First-principles data

Ti4CoNiAl5 (space group Pm), ε_biax = -1% in the (010) plane / CHGNet 0.3.0 (machine-learned potential) / cell volume per atom: 15.5 A^3/atom
CoPd2 (space group Immm), +1.5% biaxial strain in the (001) plane / r²SCAN / computed band-gap energy: 0.00 eV
MgMnZn2N (space group P4/mmm), with the lattice vectors of MgMnNi2N / LDA+SOC / total magnetic moment per atom: 0.24 μB/atom
Cd3PbSe2Te2 (space group Fmm2) / GGA-PBEsol / harmonic average of the effective mass of holes over crystal directions: 0.726 m_0
AsSe (space group P2_1/c), under 6 GPa / LDA / computed band-gap energy: 0.39 eV; vs expt.: AsSe (amorphous) at ambient pressure: optical gap 1.55 eV (298 K, photon energy where absorption coefficient is about 8 cm-1, optical transmission)
Ga4Al3P4As3 (space group R3m) / r²SCAN / harmonic average of the effective mass of holes over crystal directions: 0.272 m_0
VNi7Ge2 (space group I4/mmm) / GGA-PBEsol / formation enthalpy: -0.22 eV per atom
Mn2IrCo2PtAl2 (space group P-4m2) / HSE06 / total magnetic moment per atom: 1.29 μB/atom
Sr4Li3AgTe4F4 (space group I-42m) / r²SCAN / cell volume per atom: 22.3 A^3/atom
In4Al3N2Sb5 (space group R3m) / TASK / DOS within ~0.4 eV of EF: 0.086 states/eV per atom
ordered Ba0.75Ca0.25O (space group Cmmm) / MACE-MPA-0 (machine-learned potential) / cell volume per atom: 19.9 A^3/atom
CeYLi4In2 (space group P4/mmm), with the lattice vectors of CeYAg4In2 / GGA-PBEsol / mean distance to the closest neighbouring atom: 3.002 Å / mean bond length between the Li site and its 14 nearest neighbours: 3.205 Å